| crystal | symmetry | system | theory | remark | result |
|---|---|---|---|---|---|
| α-sodium cobalt oxide(11-20) surface | - | 8.8 Å slab | DFT-PBE | - | ionization energy 3.20 eV |
| half-Heusler HfNiSn | F-43m | (110) surface, 10.8 Å film | DFT-PBEsol | doubtful: it includes the strain energy of another functional's geometry | surface energy σ 2.16 J/m² |
| CaCl2-type calcium bromide(001) surface | Pnnm, orthorhombic | 6.5 Å slab | optB86b-vdW | - | computed band gap Eg 3.90 eV |
| HfZrCN | P4/mmm | neutral Hf vacancy, 32-atom cell, from the pure elements | DFT-PBEsol | - | defect formation enthalpy ΔHf 5.00 eV |